* Ca2(PO4)Cl (Pbcm): r2SCAN nearest neighbours (P–O) 1.54 Å, nearest neighbours (Ca–O) 2.35 Å, nearest neighbours (Ca–Cl) 2.77 Å
* alpha-lithium nitridovanadate: r2SCAN nearest neighbours (V–N) 1.83 Å, nearest neighbours (Li–N) 2.05 Å
* VEu₂O₄ (I4/mmm, #139): r2SCAN nearest neighbours (V–O) 1.90 Å, nearest neighbours (Eu–O) 2.37 Å
* ordered Ga₀.₅Al₀.₅Te (P6̄m2, #187): r2SCAN+rVV10 nearest neighbours (Ga–Ga) 2.43 Å, nearest neighbours (Al–Al) 2.56 Å, nearest neighbours (Al–Te) 2.67 Å, nearest neighbours (Ga–Te) 2.67 Å
* PrAsO4 (I41/a): r2SCAN nearest neighbours (As–O) 1.70 Å, nearest neighbours (Pr–O) 2.47 Å
* pyrite-type platinum(IV) oxide: r2SCAN nearest neighbours (Pt–O) 2.01 Å
* K2NiF4-type HfSr₂O₄: r2SCAN nearest neighbours (Hf–O) 2.05 Å, nearest neighbours (Sr–O) 2.40 Å
* MnBa₂As₂ (Ibam, #72): r2SCAN+rVV10 nearest neighbours (Mn–As) 2.59 Å, nearest neighbours (Ba–Mn) 3.34 Å
* CoCaN (P4₂/mmc, #131): r2SCAN nearest neighbours (Co–N) 1.78 Å, nearest neighbours (Ca–N) 2.51 Å
* PtNa₂Se₂ (Cmc2₁, #36): r2SCAN nearest neighbours (Pt–Se) 2.48 Å, nearest neighbours (Na–Se) 2.95 Å
* Li2Fe3SnO8 (Cc): r2SCAN+U nearest neighbours (Li–O) 1.81 Å, nearest neighbours (Fe–O) 1.86 Å, nearest neighbours (Sn–O) 2.03 Å
* orthorhombic Mn₂Ca₃O₇ (Cmc2₁, #36): r2SCAN+U nearest neighbours (Mn–O) 1.88 Å, nearest neighbours (Ca–O) 2.28 Å
* Sr2Cu2O5 (Pbam): r2SCAN nearest neighbours (Cu–O) 1.84 Å, nearest neighbours (Sr–O) 2.57 Å
* MnAlCrO4 (Imma): r2SCAN+U nearest neighbours (Al–O) 1.91 Å, nearest neighbours (Cr–O) 2.00 Å, nearest neighbours (Mn–O) 2.02 Å
* VMnF₄ (Cmmm, #65): r2SCAN+U nearest neighbours (V–F) 2.08 Å, nearest neighbours (Mn–F) 2.11 Å
* BeAs₂ (P2₁/c, #14): r2SCAN nearest neighbours (Be–As) 2.22 Å